DFT results

MEAM (force field) run on Cu₅Ni(100) surface in C2/m, No. 12, 3.8 Å thin film finished: surface energy per unit area = 1.4 J/m^2
r2SCAN-L run on MgCdZnSe3 in Cm, neutral Se-on-Mg antisite, 36-atom cell, from the pure elements (remark: doubtful: it includes the strain energy of another functional's geometry) finished: ΔEf = 4.3 eV
DFT (PBEsol) run on InAgCu₂P₂O₈ in C2/m, No. 12 finished: volume per atom = 12 Å^3/atom
HSE06 hybrid DFT run on Ni₃Rh(111) surface in Pm3̄m, No. 221, 4.1 Å thin film finished: D(E) averaged from about 0.2 eV below to about 0.2 eV above EF = 0.277 states/eV per atom, spin polarization near the Fermi level = -9.86 %, maximum site-projected spin moment = 1.192 μ_B
HSE12 run on TiV₂O₅(010) surface in Cmcm, No. 63, 9.6 Å thin film finished: valence band maximum below the vacuum level = 6.2 eV
HISS run on GdO2 in C2/m, (010) surface, 3.9 Å film finished: calculated bandgap energy = 5.2 eV
SevenNet-l3i5 (machine-learned potential) run on NaMgCuF6 in P312, neutral Cu interstitial, 27-atom cell, from the pure elements finished: ΔEf = -2.2 eV
r2SCAN+SOC run on Hf₂Sr₂PbBaS₈ in Amm2, No. 38 (remark: doubtful: it includes the strain energy of another functional's geometry) finished: ΔH_mix relative to BaSrHfS₄ (Cmmm) and PbSrHfS₄ (Cmmm) = -4.932 meV per atom
r2SCAN+D4 run on BiSrO₂Cl(010) surface in P2₁/m, No. 11, 6.3 Å thin film finished: EA = 1.7 eV
HSE06 hybrid DFT run on BiCaLi(100) surface in Pnma, No. 62, 3.8 Å thin film finished: surface energy per unit area = 0.6 J/m^2
r2SCAN meta-GGA run on Mg₂STe(110) surface in I4̄2d, No. 122, 4.3 Å thin film finished: calculated lowest direct band-gap energy E_dir = 3.833 eV
r2SCAN+rVV10 run on AlCa₂GeAs(010) surface in P2₁/m, No. 11, 4.2 Å thin film finished: EA = 3.0 eV
DFT (PBEsol) run on La5Ag3 in P4/mmm, Hf substituting for La (next to 8 Ag and 6 La), 1 in 20 finished: D(E) averaged from about 0.4 eV below to about 0.4 eV above EF = 1.158 states/eV per atom
HSE06 hybrid DFT run on AuCs₅P₂ in R3̄m, No. 166 finished: formation energy from the elements = -0.3 eV atom⁻¹
r2SCAN meta-GGA run on GaHf₂N(112̄0) surface in R3̄m, No. 166, 7.9 Å thin film finished: D(E) averaged from about 0.2 eV below to about 0.2 eV above EF = 0.473 states/eV per atom
MACE-MPA-0 (machine-learned potential) run on BiCuBa(110) surface in I4₁md, No. 109, 6.6 Å thin film finished: surface energy per unit area = 0.5 J/m^2
r2SCAN meta-GGA run on V₂TiSi₆ in C222, No. 21, substitutional Fe impurity at the vanadium site (Fe_V), 1 of 8 replaced finished: substitution energy = 1.7 eV
HSE06 hybrid DFT run on SnSiCo₆Ge₄ in P6/mmm, No. 191 (remark: doubtful) finished: D(E) averaged from about 0.4 eV below to about 0.4 eV above EF = 0.202 states/eV per atom
HSE06 hybrid DFT run on Au₅Pd₄(100) surface in I4/mmm, No. 139, 8.5 Å thin film (remark: doubtful: it includes the strain energy of another functional's geometry) finished: surface energy per unit area = 1.4 J/m^2
r2SCAN meta-GGA run on Pd3NiSi2Ge2 in Pm finished: D(E) averaged from about 0.4 eV below to about 0.4 eV above EF = 0.289 states/eV per atom, ΔH_mix relative to Pd₃NiGe₄ (Pm) and Pd₃NiSi₄ (Pm) = 12.89 meV per atom
DFT (PBEsol) run on NiPtFeCo in P2/m, No. 10 finished: unit-cell parameter a = 4.436 Å, lattice parameter b = 2.598 Å, unit-cell edge length c = 4.458 Å, volumetric mass density = 12.70 g/cm^3, mean distance to the closest neighbouring atom = 2.541 Å, mean nearest-neighbour (NN) distance of platinum for a coordination number of 12 = 2.573 Å
DFT (PBEsol) run on Li₂TeS₃(010) surface in P2₁/c, No. 14, 5.7 Å thin film finished: mean distance to the closest neighbouring atom = 2.313 Å, slab thickness between the outermost nuclei = 5.348 Å, separation of the closest pair of atoms = 2.088 Å
optB88-vdW run on GaZn₂Rh(0001) surface in P6₃/mmc, No. 194, 4.0 Å thin film (remark: doubtful: it includes the strain energy of another functional's geometry) finished: surface energy per unit area = 1.2 J/m^2
LAK run on Ba3Sr3BiSb2Cl3 in Cm (remark: doubtful: it includes the strain energy of another functional's geometry) finished: formation energy from the elements = -1.7 eV atom⁻¹
HSE06 hybrid DFT run on GeSi₇ in Pmn2₁, No. 31, neutral missing Si atom (v_Si) (site 7 of 7), Si-rich case, periodic cell with 32 atoms (remark: doubtful: it includes the strain energy of another functional's geometry) finished: ΔEf = 3.5 eV
r2SCAN meta-GGA run on LaPt2Zn2 in P2/m, Mg substituting for Zn, 1 in 12 finished: unit-cell parameter a = 4.159 Å, lattice parameter b = 4.165 Å, unit-cell edge length c = 5.686 Å, average distance from the impurity site to the 4 nearest atoms = 2.612 Å, relative change in volume per atom = 0.578 %
r2SCAN meta-GGA run on Al₂PdPtBa(110) surface in Cmme, No. 67, 6.7 Å thin film finished: mean distance to the closest neighbouring atom = 2.661 Å, slab thickness between the outermost nuclei = 4.854 Å, separation of the closest pair of atoms = 2.472 Å
PET-OMat-S (machine-learned potential) run on Pt₄TaY₂Ge₃ in C222, No. 21, substitutional Bi impurity at the Ge site (Bi_Ge) (5-fold site), 1 of 9 replaced finished: substitution energy = 1.6 eV
DFT (PBEsol) run on Mo₃Hf in Immm, No. 71 finished: Debye characteristic temperature from elastic data = 359.8 K
DFT (PBEsol) run on Nb2C in Pnma, Ti substituting for Nb (site 2 of 2), 1 in 16 finished: substitution energy = -0.1 eV
r2SCAN meta-GGA run on ZrCu7Al5 in C2, neutral Cu-on-Al antisite (next to 4 Al, 6 Cu and 2 Zr), 26-atom cell, from the pure elements finished: ΔEf = 0.8 eV
TASK run on W2Mo3S9Se, sheet (remark: doubtful) finished: valence band maximum below the vacuum level = 5.7 eV